First-principles data

Calculations on a surface O atom (bonded to H and 2 Zn; 0.2 Å above the adsorbate-free surface's top heavy atom; one of 2 alike) beside the adsorbed product of the step O-H* + AlMe2(OiPr) → O-AlMe(OiPr)* + CH4 on hydroxylated wurtzite ZnO(0001) with a bridging OH density of 5.6 × 10¹⁴ cm⁻² (coverage 0.92 per nm²) with r2SCAN+rVV10 (remark: the slab has an unscreened polarization field; the product may have lower forms) yield an internuclear distance of the oxygen-hydrogen bond of 0.96 Å, a shortest O–Zn bond of 2.04 Å and a longest O–Zn bond length of 2.05 Å.
Calculations on a surface O atom (bonded to H and 2 Hf, and to Al of the adsorbate; 0.1 Å above the adsorbate-free surface's top heavy atom) beside the adsorbed product of the step O-H* + AlCl3 → O-AlCl2* + HCl on hydroxylated monoclinic HfO2 (001) facet with 7.6 μ-OH groups per nm² (coverage 0.95 per nm²) with r2SCAN+rVV10 (remark: the product may have lower forms) yield an internuclear distance of the oxygen-hydrogen bond of 0.96 Å, a shortest O–Hf bond of 2.18 Å, a longest O–Hf bond length of 2.32 Å and an oxygen–aluminum bond distance to the adsorbate of 1.94 Å.
Calculations on a surface O atom (bonded to H and Ti, and to Mg of the adsorbate; donating an H bond to O; 0.3 Å below the adsorbate-free surface's top heavy atom; one of 2 alike) beside the adsorbed product of the step O-H* + MgCp2 → O-Mg(C5H5)* + CpH on hydroxylated anatase TiO2(001) at a terminal OH coverage of 4.7 nm⁻² (coverage 0.78 per nm²) with r2SCAN+rVV10 (remark: the real surface's full reconstruction is left out; the product may have lower forms) yield an internuclear distance of the oxygen-hydrogen bond of 1.01 Å, an internuclear distance of the oxygen-titanium bond of 1.85 Å, an oxygen–magnesium bond distance to the adsorbate of 2.17 Å and a hydrogen-bond distance from the donated H to the O acceptor of 1.55 Å.
Calculations on a surface O atom (bonded to H and In, and to Zn of the adsorbate; 0.8 Å above the adsorbate-free surface's top heavy atom) beside the adsorbed product of the step O-ZnEt* + H2O → O-Zn(OH)* + C2H6 (earlier: ZnEt2 binds at O-H and loses Et as C2H6) on hydroxylated bixbyite In2O3(111) surface with 3.4 bridging OH groups per nm² (coverage 0.56 per nm²) with r2SCAN+rVV10 (remark: the product may have lower forms) yield an internuclear distance of the oxygen-hydrogen bond of 0.96 Å, an internuclear distance of the oxygen-indium bond of 2.25 Å and an oxygen–zinc bond distance to the adsorbate of 1.91 Å.
With r2SCAN+rVV10, we obtain for a surface O atom (bonded to H and Zr, and to Mo of the adsorbate; 0.2 Å above the adsorbate-free surface's top heavy atom) beside intact adsorbed MoOCl4 on hydroxylated monoclinic ZrO2(-111), with 4.5 bridging OH per nm² (coverage 0.75 per nm²) (remark: a bond of the surface opens) an internuclear distance of the oxygen-hydrogen bond of 0.97 Å, an internuclear distance of the oxygen-zirconium bond of 2.17 Å and an oxygen–molybdenum bond distance to the adsorbate of 2.06 Å.
With r2SCAN+rVV10, we obtain for a surface O atom (bonded to H and Si, and to Ni of the adsorbate; donating an H bond to O; 0.1 Å below the adsorbate-free surface's top heavy atom) beside the adsorbed product of the step O-Ni(acac)* + N2H4 → O-Ni(NHNH2)* + Hacac (earlier: Ni(acac)2 binds at O-H and loses acac as Hacac) on α-cristobalite SiO2(101) surface with 4.9 single silanol groups per nm² (coverage 0.61 per nm²) (remark: the product may have lower forms) an internuclear distance of the oxygen-hydrogen bond of 0.97 Å, an internuclear distance of the oxygen-silicon bond of 1.67 Å, an oxygen–nickel bond distance to the adsorbate of 1.99 Å and a hydrogen-bond distance from the donated H to the O acceptor of 2.26 Å.